compound, system, functional, remark, result
amorphous SiO2 surface at a coverage of 4.1 OH per nm², "C atom (in a molecule with no bond to the surface; bonded to 2 H, O and C; one of 4 alike) of intact adsorbed Si(OEt)4, adsorbate coverage of 0.69 per nm²", r²SCAN ΔSCF on r²SCAN+rVV10 geometries, "its lab check passed, but had no case like this; one small patch, and a learned potential made the glass; the surface is metastable, as it has a lower form", "core-level C 1s binding energy (from the vacuum level of the adsorbate-free surface, calibrated to one measured line) 292.21 eV"
fluorinated monoclinic HfO2(-111) surface (18.3 F/nm²), "C atom (bonded to 3 H and C; one of 2 alike) of intact adsorbed acetylacetone (enol), adsorbate coverage of 0.76 per nm²", PBEsol ΔSCF on r²SCAN+rVV10 geometries, "its lab check passed, but had no case like this; the surface is metastable, as it has a lower form; a bond of the surface opens", "core-level C 1s binding energy (from the vacuum level of the adsorbate-free surface, calibrated to one measured line) 292.21 eV"
"H/Ru(0001) (1 ML, fcc hollow)", "C atom (in C6H16N, which has no bond to the surface; bonded to 3 H and C; one of 3 alike) of reacted NEt3 (turned into C6H16N (with H from the slab, with no bond to the surface)), adsorbate coverage of 0.99 per nm²", r²SCAN ΔSCF on r²SCAN+rVV10 geometries, "its lab check passed, but had no case like this; other products may be lower; the hole is probably overscreened in this small cell; a charge-transfer final state, so the main line may lie higher", "core-level C 1s binding energy (from the Fermi level, calibrated to one measured line) 286.31 eV"